Computed values

At the DFT (r2SCAN) level, NaAu(IO$_{3}$)$_{4}$ (space group #5) shows a density of 5.28 g/cm3, a decomposition energy (negative if stable) of 15 meV atom⁻¹ and a cohesion energy of 2.85 eV atom⁻¹.